TiSi$_2$ (titanium disilicide) (Fddd), exact stoichiometry, cell axes in order of increasing length a, b, c | r2SCAN + transition-state theory with r2SCAN vibrations (remark: this method missed its lab check on diffusion in compounds; leaves out a mechanism that could be faster; a lower path may exist) | local Arrhenius slope −k$_B$ ∂ln D/∂(1/T) at 300 °C for net-transport, non-tracer D of whole formula units along c 4.84 eV | base-10 logarithm of the formula-unit diffusion coefficient for net, non-tracer transport parallel to c, in cm²/s, at 100 °C -63.8 | base-10 logarithm of the formula-unit diffusion coefficient for net, non-tracer transport parallel to c, in cm²/s, at 300 °C -41.0 | base-10 logarithm of the formula-unit diffusion coefficient for net, non-tracer transport parallel to c, in cm²/s, at 400 °C -34.7 | pre-exponential term of the formula-unit diffusion coefficient for net transport in the c direction (not a tracer diffusivity) 30 cm²/s | diffusional activation volume, net transport of stoichiometric formula units rather than tracer, c direction 0.71 atomic volumes